Simulation summary

At the r²SCAN on HSE06 geometries level, the yttrium-tin pair (Y$_{Hf}$–Sn$_{Hf}$) in monoclinic HfO$_{2}$ (charge +1, spin 1, about C1 symmetry, nucleus: Hf with 7 O at 2.01 to 2.34 Å, 3.8 Å from the atom with the most spin) (remark: the isotropic part lacks core polarization) shows an isotropic hyperfine coupling constant of ¹⁷⁷Hf of -11.4 MHz and an axial part (A∥ − A$_{iso}$)/2 of the ¹⁷⁷Hf hyperfine tensor of 0.56 MHz.